Computed values

Q: What does EAM (force field) give for Co₃Ni₂Ag (space group P3̄m1, trigonal)?
A: The elastic tensor component C44 is 36.14 GPa, the polycrystalline Poisson's ratio ν (Hill average) is 0.351, the aggregate compressional wave velocity V_P is 4.748 km s⁻¹, the transverse wave speed c_T in a polycrystalline solid is 2.277 km s⁻¹ and the Debye temperature derived from elastic moduli is 330.3 K.

Q: What does PET-OMAD-S (machine-learned potential) give for Pb₆SnS₇ (space group R3̄, rhombohedral)?
A: The elastic tensor component C44 is 46.00 GPa, the polycrystalline Poisson's ratio ν (Hill average) is 0.294, the aggregate compressional wave velocity V_P is 3.433 km s⁻¹, the transverse wave speed c_T in a polycrystalline solid is 1.853 km s⁻¹ and the Debye temperature derived from elastic moduli is 209.4 K.